Relaxed structures from a DFT study of interstitial N at the perfect basal screw dislocation in GaN (P63mc)

They can include metastable forms and reference structures, such as a clean host or a free molecule. Learned potentials proposed many of the starting structures, and made any amorphous part.

The defect in the perfect supercell (Ga288N289, charge +2, net moment 1 μB), relaxed in r2SCAN:
577
Lattice="16.5425 -15.5511 0 16.5425 15.5511 0 0 0 12.7345" pbc="T T T"
N 18.348 -13.614 0.006
Ga 14.681 -12.968 0.004
N 14.686 -11.014 0.005
N 20.141 -11.029 0.038
Ga 12.844 -10.373 0.003
Ga 18.279 -10.371 0.036
N 12.856 -8.42 0.002
N 18.367 -8.423 0.003
N 23.908 -8.358 0.031
Ga 9.18 -7.781 0.002
Ga 14.689 -7.78 0.003
Ga 20.192 -7.75 0.025
N 9.181 -5.824 0.002
N 14.698 -5.829 0.002
N 20.21 -5.819 0.002
N 25.731 -5.802 0.001
Ga 7.343 -5.192 0.002
Ga 12.858 -5.191 0.002
Ga 18.364 -5.179 0.002
Ga 23.887 -5.175 0.002
N 7.343 -3.227 0.001
N 12.861 -3.237 0.002
N 18.373 -3.233 0.001
N 23.883 -3.232 0
N 29.394 -3.234 0.002
Ga 3.651 -2.63 0.015
Ga 9.194 -2.618 0.003
Ga 14.7 -2.599 0.002
Ga 20.209 -2.588 0.001
Ga 25.722 -2.586 0.003
N 3.64 -0.674 0.025
N 9.198 -0.657 0.004
N 14.7 -0.646 0.001
N 20.211 -0.64 0.001
N 25.72 -0.638 0.002
N 31.229 -0.646 0.002
Ga 7.368 -0.078 0.044
Ga 1.801 -0.023 0.008
Ga 12.867 -0.011 0.002
Ga 18.374 -0.002 0.002
Ga 23.883 0.004 0.002
Ga 29.391 -0.003 0.002
N 7.352 1.916 0.015
N 12.862 1.944 0.001
N 18.373 1.949 0.001
N 29.391 1.949 0.002
N 23.883 1.953 0.001
Ga 3.633 2.551 0.014
Ga 9.202 2.569 0.003
Ga 14.706 2.583 0.002
Ga 20.211 2.59 0.002
Ga 25.72 2.591 0.002
N 9.258 4.533 0.026
N 14.707 4.537 0.002
N 20.212 4.543 0.001
N 25.721 4.544 0.001
Ga 12.882 5.179 0.003
Ga 18.377 5.178 0.002
Ga 23.884 5.181 0.001
N 12.86 7.13 0.003
N 18.372 7.132 0.002
N 23.885 7.136 0.001
Ga 9.228 7.821 0.005
Ga 14.704 7.77 0.002
Ga 20.21 7.769 0.001
N 14.693 9.722 0.002
N 20.207 9.726 0.001
Ga 12.86 10.367 0.003
Ga 18.364 10.351 0.002
N 18.358 12.305 0.003
Ga 14.689 12.952 0.002
Ga 7.556 5.321 0.279
N 15.6 -13.609 1.596
Ga 17.429 -12.979 1.603
N 11.933 -11.01 1.595
N 17.422 -11.023 1.617
Ga 15.583 -10.373 1.604
Ga 21.121 -10.358 1.599
N 10.099 -8.417 1.593
N 15.611 -8.422 1.594
N 21.131 -8.415 1.592
Ga 11.936 -7.782 1.594
Ga 17.44 -7.774 1.601
Ga 22.953 -7.734 1.624
N 6.425 -5.825 1.593
N 11.941 -5.828 1.594
N 17.454 -5.828 1.594
N 22.963 -5.805 1.598
Ga 10.103 -5.195 1.596
Ga 15.612 -5.187 1.594
Ga 21.122 -5.168 1.599
Ga 26.649 -5.17 1.601
N 4.583 -3.245 1.599
N 10.105 -3.239 1.597
N 15.618 -3.237 1.593
N 21.127 -3.227 1.594
N 26.639 -3.227 1.595
Ga 6.418 -2.62 1.603
Ga 11.945 -2.603 1.595
Ga 17.454 -2.593 1.594
Ga 22.966 -2.586 1.594
Ga 28.479 -2.591 1.594
N 0.895 -0.65 1.6
N 6.415 -0.658 1.608
N 11.946 -0.647 1.595
N 17.456 -0.644 1.593
N 22.966 -0.639 1.593
N 28.475 -0.641 1.594
Ga 4.577 -0.022 1.599
Ga 10.116 -0.016 1.602
Ga 15.62 -0.007 1.594
Ga 21.128 0.001 1.593
Ga 26.638 0.001 1.594
Ga 32.141 -0.012 1.597
N 4.585 1.946 1.588
N 10.104 1.943 1.594
N 15.618 1.946 1.593
N 21.128 1.951 1.593
N 26.637 1.952 1.594
Ga 6.419 2.575 1.595
Ga 11.955 2.575 1.596
Ga 17.458 2.587 1.593
Ga 22.965 2.592 1.593
Ga 28.472 2.588 1.595
N 6.429 4.542 1.592
N 11.976 4.53 1.603
N 17.459 4.539 1.593
N 22.967 4.544 1.593
Ga 10.176 5.182 1.636
Ga 15.626 5.177 1.594
Ga 21.13 5.181 1.593
Ga 26.637 5.18 1.594
N 10.109 7.132 1.596
N 15.615 7.129 1.594
N 21.129 7.135 1.593
Ga 11.956 7.779 1.598
Ga 17.455 7.767 1.595
Ga 22.967 7.769 1.593
N 11.938 9.726 1.594
N 17.448 9.72 1.595
Ga 21.126 10.35 1.597
Ga 15.612 10.36 1.595
N 15.606 12.312 1.595
Ga 17.441 12.945 1.597
N 18.368 -13.608 3.185
Ga 14.681 -12.968 3.189
N 14.683 -11.015 3.192
N 20.211 -11.014 3.18
Ga 12.844 -10.372 3.188
Ga 18.362 -10.374 3.191
N 12.856 -8.42 3.186
N 18.371 -8.423 3.185
N 23.887 -8.421 3.186
Ga 9.18 -7.782 3.186
Ga 14.689 -7.78 3.188
Ga 20.2 -7.774 3.192
N 9.182 -5.828 3.186
N 14.698 -5.829 3.186
N 20.21 -5.827 3.186
N 25.722 -5.824 3.185
Ga 7.345 -5.197 3.187
Ga 12.859 -5.191 3.186
Ga 18.369 -5.183 3.187
Ga 23.889 -5.169 3.191
N 7.345 -3.239 3.188
N 12.862 -3.238 3.186
N 18.374 -3.235 3.185
N 23.884 -3.227 3.186
N 29.394 -3.235 3.186
Ga 3.66 -2.606 3.188
Ga 9.184 -2.605 3.187
Ga 14.7 -2.599 3.186
Ga 20.208 -2.588 3.187
Ga 25.722 -2.585 3.187
N 3.661 -0.647 3.187
N 9.181 -0.646 3.185
N 14.701 -0.647 3.186
N 20.211 -0.64 3.185
N 25.72 -0.638 3.186
N 31.228 -0.646 3.188
Ga 1.818 -0.014 3.187
Ga 7.346 -0.015 3.192
Ga 12.867 -0.012 3.188
Ga 18.374 -0.002 3.185
Ga 23.883 0.003 3.185
Ga 29.39 -0.004 3.187
N 7.343 1.948 3.18
N 12.864 1.942 3.187
N 18.374 1.949 3.185
N 29.391 1.948 3.187
N 23.882 1.953 3.185
Ga 3.657 2.58 3.188
Ga 9.188 2.579 3.187
Ga 14.706 2.582 3.186
Ga 20.212 2.59 3.185
Ga 25.718 2.591 3.185
N 9.185 4.539 3.185
N 14.711 4.536 3.188
N 20.213 4.542 3.184
N 25.72 4.543 3.185
Ga 7.349 5.181 3.222
Ga 12.887 5.178 3.196
Ga 18.378 5.178 3.185
Ga 23.883 5.181 3.185
N 12.862 7.129 3.188
N 18.372 7.131 3.185
N 23.885 7.134 3.185
Ga 9.188 7.781 3.189
Ga 14.704 7.771 3.187
Ga 20.21 7.767 3.186
N 14.693 9.722 3.186
N 20.207 9.721 3.187
Ga 12.859 10.366 3.187
Ga 18.369 10.357 3.186
N 18.367 12.313 3.186
Ga 14.688 12.952 3.187
N 15.609 -13.606 4.777
Ga 17.442 -12.971 4.777
N 11.929 -11.011 4.777
N 17.45 -11.016 4.777
Ga 15.605 -10.375 4.777
Ga 21.117 -10.371 4.777
N 10.099 -8.418 4.777
N 15.614 -8.422 4.777
N 21.13 -8.422 4.777
Ga 11.935 -7.781 4.777
Ga 17.446 -7.78 4.777
Ga 22.964 -7.768 4.777
N 6.423 -5.828 4.777
N 11.94 -5.828 4.777
N 17.454 -5.83 4.777
N 22.967 -5.824 4.777
Ga 10.102 -5.193 4.777
Ga 15.614 -5.189 4.777
Ga 21.127 -5.179 4.777
Ga 26.645 -5.181 4.777
N 4.585 -3.237 4.777
N 10.103 -3.236 4.777
N 15.618 -3.238 4.777
N 21.128 -3.233 4.777
N 26.638 -3.233 4.777
Ga 6.422 -2.606 4.777
Ga 11.943 -2.602 4.777
Ga 17.454 -2.595 4.777
Ga 22.964 -2.584 4.777
Ga 28.476 -2.593 4.777
N 0.903 -0.647 4.777
N 6.42 -0.644 4.777
N 11.941 -0.647 4.777
N 17.457 -0.644 4.777
N 22.965 -0.637 4.777
N 28.473 -0.643 4.777
Ga 4.58 -0.015 4.777
Ga 10.108 -0.013 4.777
Ga 15.622 -0.008 4.777
Ga 21.128 0.003 4.777
Ga 26.637 0.002 4.777
Ga 32.147 -0.01 4.777
N 4.583 1.945 4.777
N 10.103 1.946 4.776
N 15.62 1.944 4.777
N 21.128 1.952 4.777
N 26.636 1.952 4.777
Ga 6.42 2.57 4.777
Ga 11.948 2.581 4.777
Ga 17.459 2.586 4.777
Ga 22.965 2.591 4.777
Ga 28.471 2.588 4.777
N 6.414 4.529 4.777
N 11.946 4.536 4.777
N 17.463 4.538 4.777
N 22.967 4.543 4.777
Ga 10.117 5.18 4.776
Ga 15.633 5.177 4.777
Ga 21.13 5.179 4.777
Ga 26.635 5.18 4.777
N 10.102 7.13 4.777
N 15.618 7.13 4.777
N 21.128 7.132 4.777
Ga 11.946 7.774 4.777
Ga 17.457 7.769 4.777
Ga 22.966 7.768 4.777
N 11.936 9.723 4.777
N 17.45 9.722 4.777
Ga 15.614 10.361 4.777
Ga 21.127 10.357 4.777
N 15.609 12.313 4.777
Ga 17.445 12.948 4.777
Ga 7.35 5.181 6.332
N 18.368 -13.608 6.369
Ga 14.681 -12.968 6.365
N 14.683 -11.015 6.362
N 20.211 -11.014 6.376
Ga 12.844 -10.372 6.366
Ga 18.362 -10.374 6.363
N 12.856 -8.42 6.368
N 18.371 -8.423 6.37
N 23.887 -8.421 6.368
Ga 9.18 -7.782 6.368
Ga 14.689 -7.78 6.367
Ga 20.201 -7.774 6.363
N 9.183 -5.828 6.368
N 14.698 -5.829 6.369
N 20.21 -5.827 6.369
N 25.722 -5.825 6.37
Ga 7.345 -5.197 6.366
Ga 12.859 -5.191 6.368
Ga 18.369 -5.184 6.367
Ga 23.889 -5.17 6.363
N 7.345 -3.239 6.365
N 12.862 -3.238 6.368
N 18.374 -3.235 6.369
N 23.884 -3.227 6.368
N 29.394 -3.235 6.368
Ga 3.66 -2.606 6.365
Ga 9.184 -2.605 6.367
Ga 14.7 -2.599 6.368
Ga 20.208 -2.588 6.367
Ga 25.722 -2.585 6.367
N 3.661 -0.647 6.367
N 9.181 -0.646 6.368
N 14.701 -0.647 6.368
N 20.211 -0.64 6.369
N 25.72 -0.638 6.369
N 31.228 -0.646 6.366
Ga 1.818 -0.014 6.367
Ga 7.346 -0.015 6.361
Ga 12.868 -0.012 6.366
Ga 18.374 -0.002 6.369
Ga 23.883 0.003 6.369
Ga 29.39 -0.004 6.367
N 7.343 1.948 6.372
N 12.864 1.942 6.366
N 18.374 1.949 6.369
N 29.391 1.948 6.367
N 23.882 1.953 6.369
Ga 3.658 2.579 6.366
Ga 9.188 2.579 6.366
Ga 14.706 2.582 6.367
Ga 20.212 2.59 6.369
Ga 25.718 2.591 6.369
N 9.185 4.539 6.368
N 14.712 4.535 6.365
N 20.213 4.542 6.37
N 25.72 4.543 6.369
Ga 12.888 5.178 6.357
Ga 18.378 5.178 6.369
Ga 23.883 5.181 6.369
N 12.862 7.129 6.366
N 18.372 7.131 6.369
N 23.885 7.134 6.369
Ga 9.188 7.781 6.365
Ga 14.704 7.771 6.367
Ga 20.21 7.767 6.368
N 14.693 9.722 6.368
N 20.207 9.721 6.367
Ga 12.859 10.366 6.367
Ga 18.369 10.357 6.368
N 18.367 12.313 6.368
Ga 14.689 12.952 6.367
N 17.423 -11.023 7.938
Ga 22.953 -7.735 7.931
N 6.415 -0.658 7.945
Ga 10.178 5.182 7.916
N 15.6 -13.609 7.958
Ga 17.43 -12.979 7.951
N 11.933 -11.01 7.959
Ga 15.583 -10.373 7.95
Ga 21.122 -10.358 7.957
N 10.099 -8.417 7.961
N 15.611 -8.422 7.96
N 21.131 -8.415 7.963
Ga 11.936 -7.782 7.96
Ga 17.441 -7.774 7.954
N 6.425 -5.825 7.961
N 11.941 -5.828 7.96
N 17.454 -5.828 7.961
N 22.963 -5.806 7.956
Ga 10.103 -5.195 7.958
Ga 15.613 -5.187 7.96
Ga 21.123 -5.168 7.955
Ga 26.649 -5.171 7.953
N 4.582 -3.245 7.954
N 10.105 -3.239 7.957
N 15.618 -3.237 7.96
N 21.127 -3.227 7.961
N 26.639 -3.227 7.959
Ga 6.418 -2.62 7.95
Ga 11.945 -2.603 7.959
Ga 17.454 -2.594 7.96
Ga 22.966 -2.586 7.961
Ga 28.479 -2.591 7.96
N 0.895 -0.65 7.954
N 11.946 -0.647 7.959
N 17.456 -0.644 7.961
N 22.966 -0.639 7.961
N 28.475 -0.641 7.96
Ga 4.577 -0.022 7.955
Ga 10.116 -0.016 7.951
Ga 15.62 -0.007 7.96
Ga 21.128 0.001 7.961
Ga 26.638 0.001 7.96
Ga 32.141 -0.012 7.957
N 4.585 1.946 7.966
N 10.105 1.943 7.958
N 15.618 1.946 7.96
N 21.128 1.951 7.961
N 26.637 1.952 7.96
Ga 6.419 2.574 7.957
Ga 11.956 2.575 7.957
Ga 17.458 2.587 7.96
Ga 22.965 2.592 7.961
Ga 28.472 2.588 7.959
N 6.43 4.542 7.961
N 11.978 4.53 7.95
N 17.459 4.539 7.96
N 22.967 4.544 7.961
Ga 15.626 5.177 7.959
Ga 21.13 5.181 7.961
Ga 26.637 5.18 7.96
N 10.109 7.132 7.957
N 15.615 7.129 7.96
N 21.129 7.135 7.961
Ga 11.956 7.779 7.956
Ga 17.455 7.767 7.959
Ga 22.967 7.769 7.961
N 11.938 9.726 7.96
N 17.448 9.72 7.958
Ga 21.126 10.35 7.957
Ga 15.612 10.36 7.959
N 15.606 12.313 7.959
Ga 17.442 12.945 7.957
Ga 7.56 5.318 9.274
N 18.348 -13.614 9.549
N 14.686 -11.014 9.549
N 20.143 -11.029 9.519
Ga 18.28 -10.371 9.519
N 23.908 -8.361 9.524
Ga 20.193 -7.751 9.53
Ga 3.651 -2.63 9.539
N 3.64 -0.674 9.529
N 9.199 -0.657 9.549
Ga 7.369 -0.079 9.509
Ga 1.801 -0.023 9.546
N 7.354 1.914 9.536
Ga 3.633 2.551 9.54
Ga 9.203 2.568 9.549
N 9.261 4.532 9.525
Ga 9.228 7.821 9.549
Ga 14.681 -12.968 9.55
Ga 12.844 -10.373 9.551
N 12.856 -8.42 9.552
N 18.367 -8.424 9.552
Ga 9.18 -7.781 9.552
Ga 14.689 -7.78 9.551
N 9.181 -5.824 9.552
N 14.698 -5.829 9.552
N 20.21 -5.82 9.552
N 25.731 -5.803 9.553
Ga 7.343 -5.193 9.552
Ga 12.858 -5.191 9.552
Ga 18.364 -5.179 9.552
Ga 23.886 -5.175 9.552
N 7.343 -3.227 9.552
N 12.861 -3.237 9.552
N 18.373 -3.233 9.553
N 23.883 -3.232 9.554
N 29.394 -3.234 9.552
Ga 9.194 -2.618 9.55
Ga 14.7 -2.599 9.552
Ga 20.209 -2.588 9.553
Ga 25.722 -2.586 9.551
N 14.7 -0.646 9.552
N 20.211 -0.64 9.553
N 25.72 -0.639 9.552
N 31.229 -0.646 9.552
Ga 12.867 -0.011 9.552
Ga 18.374 -0.002 9.552
Ga 23.883 0.004 9.552
Ga 29.391 -0.003 9.552
N 12.862 1.944 9.552
N 18.373 1.949 9.552
N 29.391 1.949 9.552
N 23.883 1.953 9.553
Ga 14.706 2.583 9.552
Ga 20.211 2.59 9.552
Ga 25.72 2.591 9.552
N 14.707 4.536 9.552
N 20.212 4.543 9.553
N 25.721 4.544 9.553
Ga 12.882 5.178 9.551
Ga 18.377 5.178 9.552
Ga 23.884 5.181 9.553
N 12.86 7.13 9.551
N 18.372 7.132 9.552
N 23.885 7.136 9.553
Ga 14.704 7.77 9.551
Ga 20.21 7.769 9.553
N 14.693 9.722 9.552
N 20.207 9.725 9.553
Ga 12.86 10.367 9.551
Ga 18.364 10.351 9.552
N 18.358 12.305 9.551
Ga 14.689 12.952 9.552
N 15.6 -13.607 11.144
Ga 17.429 -12.977 11.144
N 11.933 -11.01 11.144
N 17.434 -11.016 11.145
Ga 15.584 -10.373 11.145
Ga 20.709 -10.275 11.146
N 10.099 -8.416 11.144
N 15.611 -8.422 11.144
N 21.118 -8.426 11.145
Ga 11.936 -7.782 11.144
Ga 17.439 -7.774 11.145
Ga 22.974 -7.779 11.145
N 6.423 -5.822 11.144
N 11.942 -5.829 11.144
N 17.454 -5.828 11.144
N 22.965 -5.841 11.144
Ga 10.104 -5.197 11.144
Ga 15.611 -5.187 11.144
Ga 21.128 -5.176 11.145
Ga 26.655 -5.162 11.144
N 4.581 -3.228 11.144
N 10.107 -3.241 11.144
N 15.617 -3.237 11.144
N 21.13 -3.234 11.144
N 26.641 -3.222 11.144
Ga 6.422 -2.609 11.144
Ga 11.947 -2.603 11.144
Ga 17.453 -2.592 11.144
Ga 22.966 -2.584 11.144
Ga 28.481 -2.588 11.144
N 0.899 -0.652 11.144
N 6.416 -0.61 11.144
N 11.944 -0.646 11.144
N 17.456 -0.643 11.144
N 22.965 -0.638 11.144
N 28.476 -0.639 11.144
Ga 4.51 -0.119 11.144
Ga 10.113 -0.018 11.144
Ga 15.62 -0.006 11.144
Ga 21.128 0.003 11.144
Ga 26.637 0.001 11.144
Ga 32.141 -0.012 11.144
N 4.498 1.846 11.144
N 10.103 1.947 11.144
N 15.618 1.946 11.144
N 21.128 1.952 11.144
N 26.637 1.951 11.144
Ga 6.371 2.074 11.142
Ga 11.955 2.582 11.144
Ga 17.458 2.587 11.144
Ga 22.965 2.592 11.144
Ga 28.472 2.588 11.144
N 5.949 4.161 11.14
N 11.958 4.538 11.144
N 17.459 4.54 11.144
N 22.967 4.545 11.144
N 6.922 4.845 11.144
Ga 10.146 5.195 11.144
Ga 15.626 5.177 11.144
Ga 21.13 5.181 11.144
Ga 26.637 5.181 11.144
N 10.104 7.14 11.144
N 15.614 7.129 11.144
N 21.129 7.135 11.144
Ga 11.959 7.779 11.144
Ga 17.454 7.766 11.144
Ga 22.966 7.771 11.144
N 11.939 9.726 11.144
N 17.447 9.719 11.144
Ga 15.611 10.359 11.144
Ga 21.126 10.357 11.144
N 15.606 12.312 11.144
Ga 17.442 12.942 11.144
